r²SCAN gives Nb5MoRu4 (P4/mmm) an energy of formation of -0.25 eV/atom.